crystal; functional; remark; thermochemical reaction threshold ΔE(0 K) [eV]
gas-phase dissociative electron attachment e⁻ + GaCpMe2 → GaMe2 + Cp⁻; r2SCAN-D4//ωB97X-D3(BJ); not checked against measurements; 1.14